{"formula": "SrLa2YCo intermetallic", "sg": "P4/mmm", "xc": "DFT-r2SCAN", "density of states at the Fermi energy [per eV per atom]": 0.91}
{"formula": "MoNi9Zn2 intermetallic", "sg": "P4/mmm", "xc": "DFT-r2SCAN", "density of states at the Fermi energy [per eV per atom]": 0.50}